Computed values

compound  space group  case  theory  remark  result
rhombohedral Li₇O₆Ta  R3, rhombohedral  electrons in the conduction band  HSE06 with spin–orbit coupling  -  Seebeck coefficient α for a doping density of 1e+18/cm³ at 900 K -853 μV K⁻¹; Seebeck coefficient α for a doping density of 1e+19/cm³ at 900 K -654 μV K⁻¹; Seebeck coefficient α for a doping density of 1e+20/cm³ at 900 K -456 μV K⁻¹; Seebeck coefficient α for a doping density of 1e+21/cm³ at 900 K -255 μV K⁻¹
orthorhombic Ag₂BaSe₄Si  I222, orthorhombic  -  r2SCAN with spin–orbit coupling  The undoped crystal's own electrons and holes change the coefficient by 10 μV/K or more up to 10¹⁸ per cm³ at 900 K, and the second set's often at heavier doping and lower temperature too. Those values hang on the gap, and on giving electrons and holes the same relaxation time. r2SCAN usually makes a gap too narrow. HSE06 gives these bands a gap of 1.23 eV  σ/τ at zero doping and T = 600 K 0.0015 ×10¹⁸ per Ω m s; σ/τ at zero doping and T = 900 K 0.031 ×10¹⁸ per Ω m s